First-principles data

r²SCAN predicts that a-Co86B9Nb5 (remark: a learned potential made the glass) has a mass density of 8.675 g/cm^3, an average CN of 12.4, a mean bond length ⟨d⟩ of 2.482 Å and a formation energy of 0.0718 eV per atom. r²SCAN+rVV10 predicts that amorphous 70.9Al2O3-15.4SiO2-13.7HfO2 (mol%) (remark: a learned potential made the glass) has a mass density of 3.768 g/cm^3, a tensile modulus of 155 GPa, an average cation coordination of 4.74, a mean bond length ⟨d⟩ of 1.832 Å and a formation energy of -3.24 eV per atom. r²SCAN+rVV10 predicts that amorphous Ta72Zr20Ti8 oxide (remark: a learned potential made the glass) has a mass density of 7.060 g/cm^3, a tensile modulus of 98.7 GPa, an average cation coordination of 5.82, a mean bond length ⟨d⟩ of 1.999 Å and a formation energy of -3.16 eV per atom. r²SCAN+rVV10 predicts that amorphous 78.1ZrO2-15SrO-7Ta2O5 (mol%) (remark: a learned potential made the glass) has a mass density of 5.721 g/cm^3, a tensile modulus of 117 GPa, an average cation coordination of 6.54, a mean bond length ⟨d⟩ of 2.193 Å and a formation energy of -3.55 eV per atom. r²SCAN+rVV10 predicts that a-Ge16As9P7Se68 (remark: a learned potential made the glass) has a mass density of 4.124 g/cm^3, a tensile modulus of 15.6 GPa, an average CN of 2.48, a mean bond length ⟨d⟩ of 2.374 Å and a formation energy of -0.0973 eV per atom. r²SCAN+rVV10 gives a-Sb27Ge18Sn14Te41 (remark: a learned potential made the glass) a mass density of 5.838 g/cm^3, a tensile modulus of 27.0 GPa, an average CN of 3.01, a mean bond length ⟨d⟩ of 2.845 Å and a formation energy of 0.0133 eV per atom. r²SCAN+rVV10 predicts that a-Ge32Si24Te44 (remark: a learned potential made the glass) has a mass density of 4.772 g/cm^3, a tensile modulus of 32.8 GPa, an average CN of 3.12, a mean bond length ⟨d⟩ of 2.561 Å and a formation energy of 0.0741 eV per atom. r²SCAN+rVV10 predicts that amorphous 60SiO2-40SrO (mol%) (remark: a learned potential made the glass) has a mass density of 3.404 g/cm^3, a tensile modulus of 64.8 GPa, an average cation coordination of 5.17, a mean bond length ⟨d⟩ of 2.145 Å and a formation energy of -3.16 eV per atom. r²SCAN+rVV10 predicts that amorphous 56SiO2-31BaO-13ZrO2 (mol%) (remark: a learned potential made the glass) has a mass density of 3.821 g/cm^3, a tensile modulus of 54.8 GPa, an average cation coordination of 5.38, a mean bond length ⟨d⟩ of 2.223 Å and a formation energy of -3.21 eV per atom. r²SCAN+rVV10 gives amorphous Sb19Se76Te5 (remark: a learned potential made the glass) a mass density of 4.853 g/cm^3, a tensile modulus of 16.6 GPa, a mean bond length ⟨d⟩ of 2.540 Å and a formation energy of -0.0263 eV per atom. r²SCAN+rVV10 gives amorphous Hf79La13Y8 oxide (remark: a learned potential made the glass) a mass density of 8.709 g/cm^3, a tensile modulus of 133 GPa, an average cation coordination of 6.49, a mean bond length ⟨d⟩ of 2.183 Å and a formation energy of -3.76 eV per atom. r²SCAN+rVV10 predicts that amorphous Si52Al37P11 oxide (remark: a learned potential made the glass) has a mass density of 2.477 g/cm^3, a tensile modulus of 76.9 GPa, an average cation coordination of 4.08, a mean bond length ⟨d⟩ of 1.668 Å and a formation energy of -2.95 eV per atom. r²SCAN+rVV10 predicts that a-As36Ga28Se36 (remark: a learned potential made the glass) has a mass density of 4.869 g/cm^3, a tensile modulus of 39.7 GPa, an average CN of 3.19, a mean bond length ⟨d⟩ of 2.461 Å and a formation energy of -0.299 eV per atom. r²SCAN+rVV10 predicts that amorphous Nb51Ta49 oxide (remark: a learned potential made the glass) has a mass density of 5.735 g/cm^3, a tensile modulus of 81.6 GPa, an average cation coordination of 5.65, a mean bond length ⟨d⟩ of 1.959 Å and a formation energy of -2.92 eV per atom. r²SCAN+rVV10 gives amorphous 53.2ZrO2-40.4HfO2-6.4La2O3 (mol%) (remark: a learned potential made the glass) a mass density of 6.988 g/cm^3, a tensile modulus of 131 GPa, an average cation coordination of 6.48, a mean bond length ⟨d⟩ of 2.168 Å and a formation energy of -3.71 eV per atom. r²SCAN+rVV10 predicts that amorphous Hf61Si39 oxynitride with 24% N (remark: a learned potential made the glass) has a mass density of 7.229 g/cm^3, a tensile modulus of 138 GPa, an average cation coordination of 5.35, a mean bond length ⟨d⟩ of 1.991 Å and a formation energy of -2.90 eV per atom. r²SCAN gives a-B35Ti33Zr32 (remark: a learned potential made the glass) a mass density of 5.393 g/cm^3, an average CN of 11.4, a mean bond length ⟨d⟩ of 2.752 Å and a formation energy of -0.283 eV per atom. r²SCAN+rVV10 gives a-Ge7Te55Se38 (remark: a learned potential made the glass) a mass density of 5.183 g/cm^3, a tensile modulus of 17.1 GPa, an average CN of 2.31, a mean bond length ⟨d⟩ of 2.630 Å and a formation energy of 0.0518 eV per atom. r²SCAN+rVV10 predicts that amorphous 50.7SnO2-23.9Al2O3-14.9In2O3-10.4Ga2O3 (mol%) (remark: a learned potential made the glass) has a mass density of 5.602 g/cm^3, a tensile modulus of 132 GPa, an average cation coordination of 5.24, a mean bond length ⟨d⟩ of 1.992 Å and a formation energy of -2.22 eV per atom. r²SCAN+rVV10 predicts that a-Ge30Te46Se24 (remark: a learned potential made the glass) has a mass density of 5.059 g/cm^3, a tensile modulus of 20.8 GPa, an average CN of 2.63, a mean bond length ⟨d⟩ of 2.574 Å and a formation energy of -0.0267 eV per atom. r²SCAN+rVV10 gives a-As38Te62 (remark: a learned potential made the glass) a mass density of 5.448 g/cm^3, a tensile modulus of 19.9 GPa, an average CN of 2.50, a mean bond length ⟨d⟩ of 2.685 Å and a formation energy of 0.121 eV per atom. a learned potential gives a-Ge31Ga15Se54 a mass density of 4.688 g/cm^3, an atom density of 37.33 atoms/nm³ and a mean coordination number (MCN) of 3.103. r²SCAN+rVV10 predicts that amorphous 52Ta2O5-26Ga2O3-22Bi2O3 (mol%) (remark: a learned potential made the glass) has a mass density of 7.343 g/cm^3, a tensile modulus of 74.2 GPa, an average cation coordination of 5.32, a mean bond length ⟨d⟩ of 2.024 Å and a formation energy of -2.50 eV per atom. r²SCAN+rVV10 predicts that amorphous 39.9In2O3-36.4ZnO-15.4SnO2-8.4WO3 (mol%) (remark: a learned potential made the glass) has a mass density of 6.668 g/cm^3, a tensile modulus of 105 GPa, an average cation coordination of 5.37, a mean bond length ⟨d⟩ of 2.097 Å and a formation energy of -1.78 eV per atom.